Calculated properties

MoCrB4 [R-3m] by r2SCAN → D_calc 6.27 g/cc, energy relative to the most stable decomposition products 16 meV per atom, cohesive energy per atom 6.03 eV/atom, density of states at the Fermi level 0.35 per eV per atom
ordered K₀.₂Li₀.₈Br [I4̄, No. 82] by r2SCAN+rVV10 → net spin moment 0.00 μB/atom
LiTi2O4 [R-3m] by r2SCAN+U (remark: the magnetic order is undecided) → max. atomic moment 0.40 μ_B, absolute value of the spin polarization at EF 93 %
CoMn₂NiSb₂ [P4̄m2, No. 115] by PBE → V/N 16.7 Å³/atom
InMgNi₄ [F4̄3m, No. 216] by PBE → D_calc 7.61 g/cc, energy relative to the most stable decomposition products 13 meV per atom, cohesive energy per atom 3.97 eV/atom, density of states at the Fermi level 0.98 per eV per atom
ordered PdCd₀.₅Zn₀.₅ [I4/mmm, No. 139], NM calculation by r2SCAN → V/N 15.5 Å³/atom
GeHfN₂ [R3m, No. 160] by PBE → ΔEf -0.58 eV/atom
B₄TiY [Immm, No. 71] by r2SCAN → net spin moment 0.00 μB/atom
SrCo2V2O8 [I41cd] by r2SCAN+U → elastic shear modulus 45 GPa, elastic modulus (E) 117 GPa
RhIrSb2 [P21/m], no spin by r2SCAN → elastic shear modulus 64 GPa, elastic modulus (E) 167 GPa
CsCu₃Se₂ [C2/m, No. 12] by HSE06 → theoretical bandgap 1.18 eV
RbMnCl4 [P2/c] by r2SCAN+U → max. atomic moment 3.75 μ_B, saturation magnetisation μ_0M_s 0.00 T, energy gain of the FM state over the most stable alternative spin configuration -5 meV per magnetic atom